With DFT (r2SCAN), we obtain for Sc4AgZn2Al (C2/m, #12) (ordered variant in C2/m) an average volume per atom of 19.2 Å3/atom.

With r²SCAN+rVV10, we obtain for Pt3NiGe4 (Pm) an average volume per atom of 15.5 Å3/atom.

Calculations on Mn2FeMoO6 (R3, #146) with DFT (r2SCAN) (remark: doubtful: the run may have ended in a false, metastable or unconverged electronic or spin state) yield an average volume per atom of 10.5 Å3/atom.

Calculations on WZrS4 (Cmm2, #35) with r²SCAN+D3(BJ) yield an average volume per atom of 20.3 Å3/atom.

With rev-vdW-DF2, we obtain for Zr3Te2Se (C2/m) an average volume per atom of 23.5 Å3/atom.

Calculations on Mg2LaBiO6 (R3) (R3 order with 62% unlike pairs) with DFT (r2SCAN) yield an average volume per atom of 12.8 Å3/atom.

Calculations on TaRu4NiAl2 (R-3m, #166) with r²SCAN+rVV10 yield an average volume per atom of 13.5 Å3/atom.

With PET-MAD-S 1.6 (machine-learned potential), we obtain for CsUO3Br (P21/m, #11) (under uniaxial strain of +3% in the [010] direction) an average volume per atom of 24.6 Å3/atom.

With DFT (PBEsol), we obtain for Nb3Si2 (P4/mbm, #127) (under biaxial strain of -2% in the (110) plane) an average volume per atom of 15.2 Å3/atom.

With rev-vdW-DF2, we obtain for TiSeTe (P3m1, #156) an average volume per atom of 24.3 Å3/atom.

Calculations on SiI3F (Pnma) (at 4.5 GPa) with PET-OMat-S+D3(BJ) (machine-learned potential) yield an average volume per atom of 28.7 Å3/atom.

With SevenNet-0 (machine-learned potential), we obtain for CoRhAl6 (R3m, #160) an average volume per atom of 15.2 Å3/atom.

With rev-vdW-DF2, we obtain for HfZrPtS6 (P3m1, #156) an average volume per atom of 21.0 Å3/atom.

Calculations on URuSb2 (P4/nmm) with BEEF-vdW (remark: doubtful) yield an average volume per atom of 22.8 Å3/atom.

Calculations on Hf2TaS2Se4 (P3m1, #156) (under uniaxial strain of -0.8% in the [0001] direction) with rev-vdW-DF2 yield an average volume per atom of 22.6 Å3/atom.

With DFT (PBEsol), we obtain for CuTePSe (R3m) an average volume per atom of 23.6 Å3/atom.